DFT results

PBEsol on HSE06 geometries gives a phosphorus substitutional on nitrogen in beta-Si3N4 (space group P63/m) (charge -1, spin 1/2, on the N site with 3 Si at a mean 1.74 Å, about C1 symmetry, nucleus: N with 3 Si at 1.70 to 1.76 Å, 1.76 Å from the atom with the most spin) (remark: this charge is never the stable one) an isotropic ¹⁴N hyperfine coupling a of 48.7 MHz, an axial ¹⁴N hyperfine coupling b (A∥ = a + 2b) of 1.47 MHz, a quadrupole coupling eQVzz/h of ¹⁴N of -2.18 MHz and a net spin on the atom (in its Voronoi cell) of 0.054 electrons.
r2SCAN on HSE06 geometries predicts that Si on N's site in wurtzite AlN (space group P63mc) (charge +2, spin 3/2, about C3v symmetry, nucleus: N with 4 Al at 1.84 to 1.90 Å, 3.39 Å from the atom with the most spin, mean of 3 alike) (remark: in a test radical the isotropic part was over 25% off the all-electron value) has an isotropic ¹⁴N hyperfine coupling a of 2.41 MHz and an axial ¹⁴N hyperfine coupling b (A∥ = a + 2b) of 0.87 MHz.
HSE06 gives a gallium antisite on the nitrogen site in α-GaN (charge -1, spin 1/2, about Cs symmetry, nucleus: N with 4 Ga at 1.91 to 1.98 Å, 3.27 Å from the atom with the most spin) an isotropic ¹⁴N hyperfine coupling a of 9.19 MHz, an axial ¹⁴N hyperfine coupling b (A∥ = a + 2b) of 1.46 MHz, a quadrupole coupling eQVzz/h of ¹⁴N of -0.79 MHz, a field-gradient asymmetry η of 0.81, a net spin on the atom (in its Voronoi cell) of 0.032 electrons and a net s spin on the atom (in its PAW sphere) of 0.003 electrons.